Simulation summary

r2SCAN+rVV10 run on Br6GaRb2Sc [#148] finished: average Rb Bader charge = 0.87 e, average Sc Bader charge = 1.91 e, average Ga Bader charge = 0.70 e, average Br Bader charge = -0.73 e
r2SCAN+rVV10 run on C6H8O4Zn [#2] finished: average Zn Bader charge = 1.40 e, average H Bader charge = 0.03 e, average C Bader charge = 0.57 e, average O Bader charge = -1.27 e
r2SCAN+rVV10 run on Br4Re [#12] finished: average Re Bader charge = 1.31 e, average Br Bader charge = -0.33 e
r2SCAN run on GaCr4S8 [F-43m] finished: average Ga Bader charge = 1.33 e, average Cr Bader charge = 1.41 e, average S Bader charge = -0.87 e